A Fe_Y center in cubic yttrium oxide (charge 0, spin 5/2, on the Y site with 6 O at a mean 2.28 Å, about S6 symmetry, nucleus: Y with 6 O at 2.25 to 2.32 Å, 3.44 Å from the atom with the most spin, mean of 6 alike) was studied in DD-PBE0 on HSE06 geometries (remark: hardly checked against measurements for such a metal; the isotropic part lacks core polarization), where its isotropic part of the ⁸⁹Y hyperfine tensor equals -0.57 MHz and its axial component b of the ⁸⁹Y hyperfine tensor (where A∥ = a + 2b) equals -0.12 MHz.